Calculations on Mn₄CN (Fdd2) with PBEsol yield a mixing enthalpy with respect to Pnnm Mn₂N and Pnnm Mn₂C of -8.713 meV atom⁻¹, a Poisson's ratio (Voigt–Reuss–Hill average) of 0.274, a longitudinal wave velocity of the polycrystalline aggregate of 7.165 km/s, a v_t (polycrystal) of 4.000 km/s and a θ_D from the mean sound velocity of 629.9 K.